First-principles data

GeVZr (P4/nmm), (001) slab
functional: r2SCAN
surface formation energy: 2.07 J/m²

AuNiZr (I4mm), (112) slab, nonmagnetic calculation
functional: r2SCAN
surface formation energy: 1.75 J/m²

Ga2OSc6 (P-3m1), (0001) slab
functional: r²SCAN+rVV10
surface formation energy: 1.50 J/m²

CuInS4Si (I-4), (112) slab
functional: r2SCAN
surface formation energy: 0.55 J/m²

K2Mo3O10 (C2/c), (010) surface
functional: r2SCAN
surface formation energy: 0.26 J/m²

AgCu2PSe4 (I-42m), (101) slab
functional: r2SCAN
surface formation energy: 0.31 J/m²

Ag2GeHgTe4 (I-42m), (001) slab
functional: r²SCAN+rVV10
surface formation energy: 0.33 J/m²

quadruple perovskite CeCu3Mn4O12, (100) slab
functional: r2SCAN
surface formation energy: 1.42 J/m²

Mg3TeO6 (R-3), (11-20) surface
functional: r2SCAN
surface formation energy: 1.34 J/m²

Mo2Nb5Ta5 (C2/m), (11-1) slab
functional: r2SCAN
surface formation energy: 2.77 J/m²

BClGd4O7 (P2_1/c), (100) slab
functional: r2SCAN
surface formation energy: 0.74 J/m²

Pb7In16ZrO40 (Fmm2), (110) surface
functional: r2SCAN
surface formation energy: 1.25 J/m²

Ga3NO3 (Imm2), (103) slab
functional: r2SCAN
remark: may be polar
surface formation energy: 1.63 J/m²

In7O28ScSi8 (C2), (111) slab
functional: r2SCAN
surface formation energy: 1.05 J/m²

PaScTc2 (Fm-3m), (210) slab
functional: r²SCAN+rVV10
surface formation energy: 2.11 J/m²

Ba2MgP2 (Cmc2_1), (011) slab
functional: r²SCAN+rVV10
surface formation energy: 0.74 J/m²